Simulation summary

formula & case & method & remark & result \\
\hline
α-cristobalite SiO$_2$(101) surface with a coverage of 4.9 F/nm² & etch step (*O)3SiF + Cl(g) → (*O)2SiClF + *O• (Cl• breaking the Si-O back bond, from the Si side), 1.63 nm² supercell & HSE06-D3(BJ)//r2SCAN+rVV10 & not checked against measurements; without the halogen atom's spin-orbit coupling & adsorption energy before reaction (negative if bound) -0.14 eV; reaction energy (from the separated reactants to the product) 1.05 eV \\
Si(110), with one H on each top Si atom & etch step (*Si)(*SiH)2SiH + CF3(g) → (*Si)(*SiH)2Si• + CHF3(g) (CF3• taking H), 1.25 nm² cell & HSE06-D3(BJ)//r2SCAN+rVV10 & not checked against measurements & adsorption energy before reaction (negative if bound) -0.14 eV; reaction energy (from the separated reactants to the separated products) -1.26 eV; reaction energy (from the separated reactants to the adsorbed products, before desorption) -1.42 eV; desorption energy of the gaseous product 0.16 eV \\